ScLu2Li3Te6 (space group No. 162) was studied in DFT-PBEsol, where its compression modulus equals 37 GPa.